{"formula": "pristine Mo(110)", "case": "MoO2Cl2 adsorbed on a full inhibitor layer of hexamethyldisilazane (bound by SiMe3(NHSiMe3) → SiC3H10N* + SiC3H9*; 1.3 per nm²), cell footprint 1.54 nm², gas pressure set to 10 Pa", "xc": "transition-state theory on r2SCAN+rVV10", "remark": "not checked against measurements; the adsorbed precursor is ionized, so this holds only at about one per cell; with estimated vibrations", "log10 θeq of the intact molecule at 400 °C, neglecting reactions": -8.8}
{"formula": "the gas-phase insertion WF6 + SiF2 → W(SiF3)F5", "xc": "ωB97X-D3(BJ)", "Hirshfeld charge on W in the product [e]": 0.85, "Hirshfeld charge on Si in the product [e]": 0.47}